Ba2CuAlS4 [Fddd] by DFT-HSE06 => calculated minimum direct band gap 2.78 eV, energy relative to competing phases 88 meV per atom
Na3La2(BO3)3 [Amm2] by DFT-r2SCAN => calculated minimum direct band gap 4.43 eV
AuTaN2 [R-3m] by DFT-HSE06 => calculated minimum direct band gap 0.93 eV
AgIn2S3I [Cm] by DFT-HSE06 => calculated minimum direct band gap 1.74 eV
CuMnInTe3 [Cm] by DFT-r2SCAN => calculated minimum direct band gap 0.98 eV
RaPtI6 [P42/m] by DFT-HSE06 => calculated minimum direct band gap 1.17 eV
double perovskite Cs2AgInF6 by DFT-HSE06 => calculated minimum direct band gap 4.30 eV, ρ_calc 5.21 g/cm³
Rb2VOF4 [P4mm] by DFT-HSE06 => calculated minimum direct band gap 3.59 eV